At the transition-state theory on ωB97M-V//r2SCAN+rVV10 level, the reaction O-H* + O-GeF3* → (O)2GeF2* + HF (later ligand exchange; following O-H* + GeF4 → O-GeF3* + HF; the grafted Ge is bonded to one O and one OH of the surface) on amorphous SiO2 with an areal OH density of 4.1 groups/nm² (surface cell area 1.45 nm²) (remark: r2SCAN+rVV10 missed its lab check on barriers; one patch of a glass that a learned potential made) shows a log10 of the rate constant of crossing the barrier in s⁻¹ (100 °C) of -0.2, a log10 of the rate constant of crossing the barrier in s⁻¹ (200 °C) of 2.5, a log10 of the rate constant of crossing the barrier in s⁻¹ (300 °C) of 4.2 and a log10 of the rate constant of crossing the barrier in s⁻¹ (400 °C) of 5.4.

According to transition-state theory on HSE06-D3(BJ)//r2SCAN+rVV10 with a ωB97M-V cluster correction, the reaction Si-H* + Ta(NMe2)5 → Si-NMe2* + TaH(NMe2)4 (ligand's swap with surface hydrogen) on Si(100)-(2×1) with a monolayer of hydrogen (one H on every dimerized Si) (1.18 nm² surface cell) (remark: not checked against measurements) has a log10 of the rate constant of crossing the barrier in s⁻¹ (from the adsorbed state, 100 °C) of -5.5, a log10 of the rate constant of crossing the barrier in s⁻¹ (from the adsorbed state, 200 °C) of -1.9, a log10 of the rate constant of crossing the barrier in s⁻¹ (from the adsorbed state, 300 °C) of 0.5 and a log10 of the rate constant of crossing the barrier in s⁻¹ (from the adsorbed state, 400 °C) of 2.1.

At the transition-state theory on r2SCAN+rVV10 level, the etch step (*Ge)2(*GeH)Ge(OH) + HCl(g) → (*Ge)2(*GeH)GeCl + H2O(g) (HCl replacing OH) on Ge(100)-(2×1), with one OH and one H on each dimer, and every OH on the same side of the row (at the Ge that starts bonded to O at 1.80, Ge at 2.44, Ge at 2.45 and Ge at 2.52 Å, whose 1.80 Å bond breaks, 1.28 nm² cell) (remark: this method missed its lab check on barriers; a higher saddle may lie on the way; a proton is already shared or passed in the adsorbed state; the saddle covers only a later part of the step) shows a log10 of the rate constant of crossing the barrier in s⁻¹ (from the adsorbed state, 25 °C) of 9.4, a log10 of the rate constant of crossing the barrier in s⁻¹ (from the adsorbed state, 250 °C) of 10.9 and a log10 of the rate constant of crossing the barrier in s⁻¹ (from the adsorbed state, 600 °C) of 11.8.

At the transition-state theory on r2SCAN+rVV10 level, the reaction N-H* + Ga(NMe2)3 → N-Ga(NMe2)2* + HNMe2 (first ligand exchange) on (0001) face of β-Si3N4 bearing 6.0 NH2 and 6.0 NH per 100 Å² (1.50 nm² surface cell) (remark: this method missed its lab check on barriers; the products lie above the transition state) shows a log10 of the rate constant of crossing the barrier in s⁻¹ (from the adsorbed state, 100 °C) of 5.9, a log10 of the rate constant of crossing the barrier in s⁻¹ (from the adsorbed state, 200 °C) of 7.3, a log10 of the rate constant of crossing the barrier in s⁻¹ (from the adsorbed state, 300 °C) of 8.3 and a log10 of the rate constant of crossing the barrier in s⁻¹ (from the adsorbed state, 400 °C) of 9.0.